DFT results

| Compound | Case | Theory | Remark | Initial-state O 1s binding-energy shift (relative to its element's mean in the defect-free film) [eV] | Initial-state O 1s binding-energy shift (relative to the same atom without the defect) [eV] |
|---|---|---|---|---|---|
| amorphous InGaZnO4 | O atom (bonded to 1 Ga and 2 Zn; 2.68 Å from the defect) at an O vacancy holding two H (charge 0; as two H on metals; the missing O was bonded to 1 Ga and 2 Zn; nearest metals Zn at 1.5 Å, Zn at 2.7 Å, Zn at 2.8 Å, Zn at 3.5 Å and Ga at 3.5 Å) | DFT (r2SCAN) | not checked against measurements; a learned potential made the glass; the structure isn't a minimum in HSE06; includes a lasting rearrangement of the glass; with the core hole its sign may differ | -0.55 | -0.17 |